DFT results

| compound | case | theory | remark | harmonic wavenumber (intensity-weighted mean) [cm-1] |
|---|---|---|---|---|
| α-cristobalite SiO2(101) with 4.9 NH2 per nm² | band of the antisymmetric deformation of CH3 bonded to C (mixed with the scissor of CH2 bonded to C and N; antisymmetric deformation of CH3 bonded to N; 7 modes per cell) at the reacting site after the step N-H* + Hf(NEtMe)4 → N-Hf(NEtMe)3* + HNEtMe, 1.6 nm² cell | PBEsol | such values missed their lab check in r2SCAN+rVV10; one of several forms of this termination; the product may have lower forms | 1412 |